Calculated properties

| Formula | Symmetry | System | Functional | Remark | Result |
|---|---|---|---|---|---|
| Al | Fm-3m | F-N pair (F off-centre on a vacant Al site and interstitial N), 108-site supercell | RPBE on rescaled r2SCAN geometries | not checked against measurements; takes r2SCAN's k-mesh correction, which is too large for this functional; may include binding to the vacancy beside F; the interaction reaches far, so further shells and periodic images may matter; only an order of magnitude, with no vibrational entropy | equilibrium log₁₀[c_pair/(c1 c2)] in dilute solution at 100 °C (c1 and c2 for unpaired atoms, all concentrations per host atom) 5.1; equilibrium log₁₀[c_pair/(c1 c2)] in dilute solution at 400 °C (c1 and c2 for unpaired atoms, all concentrations per host atom) 3.2 |
| TaN | P-62m | F trapped at a vacancy of Ta, the lowest of the inequivalent Ta sites, F next to 3 Ta and 6 N, including the vacancy's formation, F taken from F2 gas, removed Ta referred to the pure element | PBEsol on rescaled r2SCAN geometries | not checked against measurements | E_sol (no ZPE) 0.61 eV; heat of solution with the ZPE correction calculated in r2SCAN 0.67 eV |
| anatase TiO2 | - | titanium vacancy, lowest-energy structure taken separately for each charge | r2SCAN | not checked against measurements | trace of the relaxation volume tensor for q = -4, EF at the VBM 2.4 Å3; relaxation volume of the defect with charge -4, electron chemical potential at the CBM 4.6 Å3; gradient of formation energy against tensile biaxial strain, (001) plane, charge -4, p-type limit (EF at VBM) -377 meV/%; formation energy change per unit tensile strain under [100] uniaxial stress, q = -4, EF at the valence band maximum -153 meV/% |
| reaction SnCl3(OAc)(g) + e⁻ → SnCl2(OAc)⁺(g) + Cl(g) + 2e⁻ | - | - | r2SCAN-D4//ωB97X-D3(BJ) | not checked against measurements | thermodynamic threshold (T = 0 K) 11.16 eV |
| gas-phase ligand exchange SiHCl3 + Al(N(CH3)2)3 → SiCl3N(CH3)2 + AlH(N(CH3)2)2 | - | - | ωB97M-V//ωB97X-D3(BJ) | - | Eckart tunnelling correction κ for the highest-energy TS at 100 °C 1; Eckart tunnelling correction κ for the highest-energy TS at 200 °C 1; Eckart tunnelling correction κ for the highest-energy TS at 300 °C 1; Eckart tunnelling correction κ for the highest-energy TS at 400 °C 1 |
| dimer-to-monomer reaction (LiI)2 → LiI + LiI in the vapor phase | - | - | CCSD(T)//ωB97X-D3(BJ) | not checked against measurements | BDE(0 K) 1.90 eV |
| R3m-phase InGaZnO4 doped on the Ga site at Hf/(Hf + Ga) = 25 at.% (3.1×10²¹ Hf atoms/cm³) | - | crystal with separate Ga and Zn layers, neutral dopants in a periodic supercell, undoped r2SCAN lattice parameters, without SOC | TASK on r2SCAN geometries | not checked against measurements | relative band velocity at EF (doped/undoped, with the dopant-array band-folding correction) 1.03; band-unfolding weight on the Fermi surface 93 %; Hf-derived fraction of the band at the Fermi level EF 1.9 %; site-projected band weight at the Fermi surface (replaced atom, before doping) 4.8 % |
| substitutional Al on W sites at the (112)[1-10] symmetric tilt grain boundary of C11b-WSi2 | - | 1 solute atom per 0.82 nm² | PBEsol | not checked against measurements | solute segregation energy to the energetically preferred site from a substitutional site in bulk WSi2 (negative if bound) -1.50 eV |
| bare (111) face of copper | - | inhibitor layer of butylamine (bound by BuNH2 → C4H10N* + ½ H2), cell footprint 1.48 nm² | rev-vdW-DF2//r2SCAN+rVV10 | r2SCAN+rVV10 missed its lab check on layers' densities and losses | stepwise reaction energy per added molecule for a coverage increase from 0 to 0.7 molecules/nm² -0.15 eV; stepwise reaction energy per added molecule for a coverage increase from 0.7 to 1.3 molecules/nm² -0.19 eV; stepwise reaction energy per added molecule for a coverage increase from 1.3 to 2 molecules/nm² -0.34 eV; stepwise reaction energy per added molecule for a coverage increase from 2 to 2.7 molecules/nm² -0.26 eV; stepwise reaction energy per added molecule for a coverage increase from 2.7 to 3.4 molecules/nm² -0.16 eV; stepwise reaction energy per added molecule for a coverage increase from 3.4 to 4 molecules/nm² -0.27 eV |
| bare monoclinic HfO2(-111) | - | C atom (bonded to 3 H and C; 2.2 Å above the adsorbate-free surface's top heavy atom; one of 2 alike) of intact adsorbed GaEt3, coverage 0.76 per nm² | r2SCAN+rVV10 | - | shortest C–H bond length 1.09 Å; largest bonded C–H distance 1.10 Å; carbon–carbon bond length 1.53 Å |
| GaN (wurtzite), Sc content 37.5% of cation sites | - | zero stress, one Ga30Sc18N48 special quasirandom structure (SQS), single-domain | PBEsol | not checked against measurements | piezoelectric tensor element e33 1.82 C/m2; piezoelectric tensor element e31 -0.55 C/m2; piezoelectric tensor element e15 -0.25 C/m2; piezoelectric modulus e31,f of a laterally clamped film -1.63 C/m2 |
| gas-phase dissociative electron attachment e⁻ + nPr → CH3CH2CH + H⁻ | - | parent molecule: propyl radical | r2SCAN-D4//ωB97X-D3(BJ) | not checked against measurements; a ground state's spin is unsure | thermodynamic threshold (T = 0 K) 3.79 eV |